Compound & Space group & System & Theory & Remark & Result \\
\hline
SnBi & I-4m2 & (100) surface, 15.5 Å film & PBEsol & - & DOS near E$_F$ (about ±0.2 eV) 0.510 states/eV per atom \\
Mo$_3$Te$_8$V & Pm & point defect $\mathrm{Br_{Te}}$ (site 4 of 8), 1-in-16 replacement & rVV10 & - & substitution energy E$_{sub}$ -0.58 eV \\
Al$_2$GaIn$_3$N$_6$ & P3m1 & neutral point defect $\mathrm{Al_{In}}$ (site 2 of 3), 36-site supercell & PBEsol & - & mean outward NN displacement Δr around the defect -0.209 Å; greatest distance moved by any host atom 0.227 Å \\
rutile tin dioxide(001) slab & - & 6.5-Å-thick slab & rigid-ion Morse (force field) & - & surface energy γ 2.42 J/m² \\
Hf$_2$S$_3$Se$_3$Ti & P3m1 & point defect $\mathrm{As_{Se}}$ (site 1 of 3), 1-in-12 replacement & PBE+D3(BJ) & - & a-axis lattice constant 3.595 Å; cell length c 17.32 Å; ⟨d⟩ from the doped site to its 3 NNs 2.600 Å; atomic volume change ΔΩ/Ω$_0$ -1.181 % \\
CrFe4B2Si & I4/mcm & - & TPSS & - & DOS near E$_F$ (about ±0.4 eV) 0.819 states/eV per atom; degree of spin polarisation around E$_F$ -17.18 %; largest local magnetic moment (spin contribution) 1.479 μB \\
vacancy-ordered double perovskite Rb2WCl6 & Fm-3m & (111) surface, 11.4 Å film & PBEsol & - & average nearest-neighbor distance 2.596 Å; z$_{max}$ − z$_{min}$ of the slab's atomic positions 8.434 Å; shortest interatomic contact 2.360 Å \\
HfSTe & P3m1 & sheet, 3 layers & r2SCAN+rVV10+SOC & - & theoretical energy band gap 0.00 eV \\
Rh$_2$SbSe$_8$ & P$\bar{1}$ & - & PBE & - & formation energy -0.21 eV/atom \\
ordered In$_{0.2}$Al$_{0.8}$Sb & Cm & - & r2SCAN & - & theoretical largest energy gap near the Fermi level 1.219 eV; theoretical HOMO-LUMO energy gap ΔE$_{HL}$ 1.219 eV \\
Heusler Fe$_2$SnTi(110) slab & Fm$\bar{3}$m & 8.4-Å-thick slab & PBEsol & doubtful & DOS near E$_F$ (about ±0.2 eV) 1.114 states/eV per atom \\
CdI2-type iron(II) iodide & - & point defect $\mathrm{Sb_{Fe}}$, 1-in-8 replacement & rev-vdW-DF2 & - & a-axis lattice constant 4.028 Å; cell length c 6.660 Å; ⟨d⟩ from the doped site to its 6 NNs 2.987 Å; atomic volume change ΔΩ/Ω$_0$ 4.035 % \\